First-principles data

Q: What does PBEsol give for BaCuSn3 [#107] (+0.5% biaxial strain in the (100) plane)?
A: The average DOS within approximately ±0.2 eV of the Fermi level is 0.269 states/eV per atom, the strain energy is 0.341 meV/atom and the mean in-plane stress (negative in compression) is 0.389 GPa.

Q: What does r2SCAN give for ordered AgIn0.5Ga0.5Br2I2 [#1]?
A: The direction-averaged optical dielectric constant is 3.621 and the zero-frequency electronic refractive index (directional average) is 1.903.

Task: estimate the r2SCAN+SOC result for Ca2AsSb2 [#71].
Answer: V/N 27.3 Å^3/atom

Q: What does r2SCAN give for B2NP [#160] (+3% biaxial strain in the (10-10) plane)?
A: The minimum optical phonon frequency ω_min at the Γ point (imaginary modes negative) is 311.5 cm-1.

Task: estimate the PBEsol result for Ga8P5Sb3 [Pm].
Answer: minimum optical phonon frequency ω_min at the Γ point (imaginary modes negative) 32.54 cm-1

Q: What does r2SCAN+rVV10 give for Ta3V3Se4 [#38]?
A: The V/N is 17.9 Å^3/atom.

Task: estimate the r2SCAN result for Rb2CaCl2Br2 [#139].
Answer: CBM effective mass 0.40 m_e

Q: What does HSE06 give for Ru3HgSiGe [#139]?
A: The elastic stiffness coefficient c33 is 325.7 GPa, the elastic stiffness coefficient c44 is 51.17 GPa, the ν_VRH is 0.340, the longitudinal wave speed cL in a polycrystal is 5.213 km s⁻¹, the polycrystalline transverse sound velocity is 2.570 km s⁻¹ and the θD from the mean sound velocity is 355.7 K.